First-principles data

compound	space group	system	theory	MFA Curie temperature from a fit to different magnetic orderings [K]	Weiss temperature θ from a fit to spin-configuration energies [K]	spin-wave bandwidth (total-energy mapping method) [meV]	spin stiffness D (fit to magnetic orderings) [meV Å²]
CaFe11O16	Pm	transition: Curie	r²SCAN+U fit to orders	566	-430	126	176